First-principles data

aqueous reaction Si(NH$_{2}$)$_{2}$F-NHSiH$_{3}$ + HF + H$_{3}$O⁺ (Si–N cleavage, silicon nitride cluster model), 3 further explicit waters, etchant at 1 mol/L, its parts already together, associative path by DLPNO-CCSD(T)/CBS//B3LYP-D4 plus ωB97M-V/SMD solvation (remark: this method missed its lab check; the change with temperature is unreliable; probably overstates the barrier, as another protonated group would leave first; ωB97M-V's Si-N barriers are far below those from measured etch rates) -> log10 of the Eyring rate per bond in s⁻¹ (80 °C, 1 mol/L of preassociated etchant) 8.1
Ru monomer on a pseudomorphic Ir monolayer supported on Ru(0001) by transition-state theory on RPBE with r²SCAN+rVV10's prefactor (remark: not checked against measurements; functionals disagree on its spin; the added element's arrangement is assumed) -> rate per path of hopping in the easiest direction (25 °C) 3e+07 s⁻¹, rate per path of hopping in the easiest direction (100 °C) 2.9e+08 s⁻¹, rate per path of hopping in the easiest direction (250 °C) 3.8e+09 s⁻¹, rate per path of hopping in the easiest direction (400 °C) 1.6e+10 s⁻¹
the gas-phase dissociation SbPhCl2⁺ → SbPhCl⁺ + Cl by ωB97M-V//ωB97X-D3(BJ) (remark: not checked against measurements) -> dissociation energy at 0 K 1.80 eV
the reaction TiCpNCl* → TiNCl* + (Cp)* on N/Ti-terminated TiN(100) by r²SCAN+rVV10//rev-vdW-DF2 (remark: this method puts whole depositions too far uphill) -> reaction energy (each species adsorbed separately) 1.26 eV
amorphous SiO2 with 4.1 Si-CH3 per nm², S atom (in a molecule with no bond to the surface; bonded to 3 O and C) of intact adsorbed MeSO3H, coverage 0.69 per nm² by PBEsol ΔSCF on r²SCAN+rVV10 geometries (remark: its lab check passed, but had no case like this; one small patch, and a learned potential made the glass) -> core-level S 2p3/2 binding energy (from the vacuum level of the adsorbate-free surface, calibrated to one measured line) 172.88 eV
NH3 adsorbed on fluorinated MgO(111), with 13.1 bridging F per nm², coverage 1.09 per nm², intact by r²SCAN+rVV10 (remark: not checked against measurements) -> adsorption energy (negative if bound) -0.15 eV
tetragonal (P42/nmc) Hf$_{0.5}$Zr$_{0.5}$O$_{2}$ co-doped with Al on 6.25% and Ga on 6.25% of the cation sites, with compensating vacancies on 3.12% of the O sites, stress-free, one quasi-random Hf14Zr14Al2Ga2O62 cell by DFT-r2SCAN (remark: the same calculation in r2SCAN+rVV10 missed its lab check; the tetragonal cell is distorted, and is tetragonal only on average) -> mean static permittivity (at fixed strain) 29.4, lowest principal static permittivity (at fixed strain) 18.8, middle principal static permittivity (at fixed strain) 28.6, highest principal static permittivity (at fixed strain) 40.7
amorphous In-Ga-Zn oxide (In:Ga:Zn = 2:1:1), Ga atom (with a share of the trapped electrons; neighbours O at 1.85, 1.87 and 1.90 Å; nearest metal In at 2.80 Å; 1.52 Å from the defect) at an O vacancy holding one H (charge -1; as H on metal; the missing O was bonded to 2 In and 1 Ga; nearest metals Ga at 1.5 Å, In at 1.7 Å, In at 2.3 Å, Ga at 3.8 Å and In at 3.9 Å) by HSE06 on r²SCAN geometries (remark: such values missed their lab check; a learned potential made the glass; metals trap two of the electrons, and in HSE06 such forms are almost never as stable as charge +1) -> quadrupole coupling C_Q of ⁷¹Ga -8.8 MHz, field-gradient asymmetry η 0.76
LaZn4 in Cmcm, r2SCAN structure, axes c < a < b by DFT-HSE06 -> mean Fermi velocity 6.01 ×10⁵ m/s
amorphous multicomponent oxide with In, Ga and Zn cations in a mole ratio of 2:2:1, Zn atom (bonded to 4 O at 1.89 to 1.99 Å), defect-free, quenched sample 6 by LAK on r²SCAN geometries (remark: such values missed their lab check; a learned potential made the glass; the sign means little, as η is near 1) -> quadrupole coupling C_Q of ⁶⁷Zn 12.1 MHz
formation of the HOCO⁺/CH$_{3}$⁻ ion pair in electron collisions with free AcOH molecules, parent molecule: acetic acid by CCSD(T)//ωB97X-D3(BJ) (remark: not checked against measurements) -> thermochemical threshold energy at 0 K 11.99 eV
the gas-phase dissociative electron attachment e⁻ + AsFCl → AsF⁻ + Cl by ωB97M-V//ωB97X-D3(BJ) (remark: not checked against measurements) -> thermochemical threshold energy at 0 K 2.30 eV